First-principles data

Within r2SCAN, a (111) slab of tetragonal MnFe₂Co₃ in P4/mmm, tetragonal is found to have a surface energy per unit area of 2.9 J/m2.

A (116) slab of tetragonal MgHgGe₂P₄ in I4̄, tetragonal was studied in r2SCAN, where its surface energy per unit area equals 0.8 J/m2.

Within r2SCAN+rVV10, the (001) surface of Cu2ZnSiSe3S in Cm (remark: may be polar) is found to have a surface energy per unit area of 1.1 J/m2.

Within r2SCAN, the (110) surface of Fe5Co in Cmmm is found to have a surface energy per unit area of 2.7 J/m2.

The (10-17) surface of Cs4BaI5 in R-3m was studied in r2SCAN, where its surface energy per unit area equals 0.1 J/m2.

Within r2SCAN, a (321) slab of cubic Sc₄FeAl₃ in Im3̄m, cubic is found to have a surface energy per unit area of 1.6 J/m2.

The (116) surface of Ga2BiSb in I-42d was studied in r2SCAN+rVV10, where its surface energy per unit area equals 0.7 J/m2.

The (111) surface of Hf2Co in Fd-3m (no spin) was studied in r2SCAN, where its surface energy per unit area equals 2.0 J/m2.

A (001) slab of tetragonal Ag₂MgSnS₄ in P4̄2m, tetragonal was studied in r2SCAN+rVV10, where its surface energy per unit area equals 0.4 J/m2.

A (201) slab of orthorhombic AgSbS in Pnma, orthorhombic was studied in r2SCAN, where its surface energy per unit area equals 0.3 J/m2.

A (113) slab of orthorhombic Ti₂AlSi₃ in Amm2, orthorhombic was studied in r2SCAN, where its surface energy per unit area equals 1.7 J/m2.

Within r2SCAN, the (110) surface of YRh3C in Pm-3m is found to have a surface energy per unit area of 2.0 J/m2.

Within r2SCAN, a (015) slab of orthorhombic TiV₂Cr in Immm, orthorhombic is found to have a surface energy per unit area of 2.2 J/m2.

A (331) slab of cubic Cs₂AgNdBr₆ in Fm3̄m, cubic was studied in r2SCAN+rVV10, where its surface energy per unit area equals 0.3 J/m2.

A (111) slab of tetragonal HfTaN in P4/nmm, tetragonal was studied in PBEsol, where its surface energy per unit area equals 2.6 J/m2.

Within PBEsol, a (001) slab of tetragonal Fe₄CoGe in P4/mmm, tetragonal is found to have a surface energy per unit area of 2.0 J/m2.

A (110) slab of cubic PaPt₂Al in Fm3̄m, cubic was studied in r2SCAN (remark: perhaps lowered by a distortion), where its surface energy per unit area equals 1.1 J/m2.

Within r2SCAN+rVV10, the (02-21) surface of ScAs3S6 in R-3 (remark: perhaps lowered by a distortion) is found to have a surface energy per unit area of 0.3 J/m2.

A (101̄) slab of monoclinic InB₃O₆ in C2, monoclinic was studied in r2SCAN, where its surface energy per unit area equals 0.8 J/m2.

A (110) slab of monoclinic SrLaMgTaO₆ in Pc, monoclinic was studied in r2SCAN, where its surface energy per unit area equals 1.4 J/m2.

A (001) slab of orthorhombic HfFe₆Al₆ in Immm, orthorhombic was studied in r2SCAN, where its surface energy per unit area equals 2.1 J/m2.

Within r2SCAN, the (110) surface of Cd3Ti2O7 in Cmc21 is found to have a surface energy per unit area of 0.9 J/m2.

Within r2SCAN, a (202̄3) slab of trigonal TiTa₆Nb₂ in P3̄m1, trigonal is found to have a surface energy per unit area of 2.5 J/m2.

The (110) surface of LiAlSe2 in Pna21 was studied in r2SCAN, where its surface energy per unit area equals 0.5 J/m2.